Calculated properties

CoSi$_{2}$(111) (bare, Si-Co-Si termination), Co atom (bonded to 4 C and Co) of intact adsorbed Co2(CO)8, adsorbed at an areal density of 0.91/nm²; r2SCAN on r2SCAN+rVV10 geometries (remark: at best metastable, as a reacted form is lower; a charge-transfer final state, so the main line may lie higher); Bader charge of Co with the core hole (hole charge included): 0.41 e; number of electrons gained by the adsorbate on core-hole formation from Bader analysis, which overestimates the charge transfer: 0.91
bare Co(0001), surface Co atom (bonded to 9 Co, and to C and Mo of the adsorbate; 0.1 Å above the adsorbate-free surface's top heavy atom; one of 3 alike) beside the adsorbed product of the step Mo(CO)6 → Mo(CO)5* + CO*, coverage 1.19 per nm²; r2SCAN on r2SCAN+rVV10 geometries (remark: the product may have lower forms); ground-state q$_{Bader}$(Co): 0.01 e; Bader charge of Co with the core hole (hole charge included): -0.09 e; Co local magnetic moment (spin part, ground state): 1.75 μB; μ$_{spin}$(Co) with the core hole: 0.41 μB; initial-state Co 2p3/2 CLS range over like atoms (max − min): 0.08 eV
Co atom inserted into amorphous Ge$_{2}$As$_{3}$Se$_{5}$, in the +2 charge state, mean over the most stable site of each cell; DFT (r2SCAN) (remark: a learned potential made the glass; the guest binds to a flaw of the glass in some cells); net atomic charge of Co from Bader analysis: 0.53 e; total magnetization: 1 μB